First-principles data

trigonal AlBN2 (P3m1, no. 156), +1.5% shear, axes [1-100] and [11-20] / PET-MAD-S 1.6 (machine-learned potential) (remark: without LO-TO splitting) / top optical phonon: 1046 cm⁻¹
monoclinic ordered Zr0.5Ti0.5O2 (P2_1/m, no. 11) / DFT (PBEsol) / volume: 10.7 Å³ per atom